Simulation summary

- (11-20)-oriented alpha-lithium gallate surface, 7.2 Å slab: DFT-LDA γ_surf 1.91 J/m2
- (11-20)-oriented trigonal Cd2MgS3 surface [P3m1, trigonal], 4.1 Å slab: TPSS (remark: doubtful: it includes the strain energy of another functional's geometry) γ_surf 0.35 J/m2
- cerussite (PbCO3) [Pnma], (010) surface, 5.2 Å film: WC γ_surf 0.51 J/m2
- (0 0 1)-oriented B20 nickel monosilicide surface [P213, cubic], 6.8 Å slab: GGA-PBEsol (remark: doubtful: it includes the strain energy of another functional's geometry) γ_surf 1.19 J/m2
- L12 TiZn3 [Pm-3m], (111) surface, 11.1 Å film: revPBE γ_surf 1.55 J/m2
- chlorargyrite (silver chloride), (0 0 1)-oriented surface, 5.4 Å slab: r2SCAN+rVV10 (remark: doubtful: it includes the strain energy of another functional's geometry) γ_surf 0.35 J/m2
- (1 0 0)-oriented tetragonal Al3As2Bi surface [I-4m2, tetragonal], 8.3 Å slab: LAK (remark: doubtful: it includes the strain energy of another functional's geometry) γ_surf 0.65 J/m2
- (0001)-oriented beta-silicon nitride surface, 4.4 Å slab: RPBE (remark: doubtful: it includes the strain energy of another functional's geometry) γ_surf 2.56 J/m2 [expt.: Si3N4 (phase not stated): mean surface energy = 1.8 J/m² (clean powder)]